Simulation summary

With r2SCAN meta-GGA, we obtain for tetragonal AgInSe$_{2}$ (uniaxial ε_[001] = +2.4%, ε$_{⊥}$ = 0) a computed band gap of 0.36 eV. In experiments on unstrained AgInSe2 (chalcopyrite, I-42d), the band gap is 1.24 eV (direct). With DFT (PBEsol), we obtain for KAuCl4 (C2/c) a computed band gap of 1.94 eV. Calculations on Mn$_{2}$Co$_{3}$Al (#164) with PBEsol+DMFT yield a computed band gap of 0.00 eV. With r2SCAN0, we obtain for CsPbGeO$_{3}$F (#187) a computed band gap of 5.36 eV. Calculations on Hf$_{4}$CdC$_{3}$ (#194) (lattice fixed to that of Ti$_{4}$CdC$_{3}$) with r2SCAN meta-GGA yield a computed band gap of 0.00 eV. With HSE06 hybrid DFT, we obtain for CsRbNa$_{4}$As$_{2}$ (#25) a computed band gap of 0.64 eV. Calculations on Pb2CdSSe2 (I4mm) (-1.6% biaxial strain in the (001) plane) with rMS-RPBEl yield a computed band gap of 0.00 eV. Calculations on CsRbAgBi (#40) with DFT (PBEsol) yield a computed band gap of 0.82 eV. Calculations on Ta$_{2}$Sn$_{3}$Te$_{10}$ (#164) with r2SCAN+D3(BJ) yield a computed band gap of 0.00 eV. With r2SCANh, we obtain for RbYbS$_{2}$ (#194) (remark: 4f levels left out) a computed band gap of 3.33 eV. Calculations on CaTiSiGeO$_{7}$ (#1) (lattice fixed to that of CaZrSiGeO$_{7}$) with TPSS yield a computed band gap of 2.87 eV. With r2SCANh, we obtain for In$_{2}$PbMnCl$_{6}$ (#148) a computed band gap of 3.37 eV.